Computed values

Compound  Space group  Functional  Result
NdGeBi  Cmcm  SevenNet-l3i5 (machine-learned potential)  minimum optical phonon frequency ω_min at the Γ point (imaginary modes negative) 38.74 cm-1
As2 In3 Sb1  I4̄m2, tetragonal  HSE06 hybrid DFT  computed min. direct gap 0.182 eV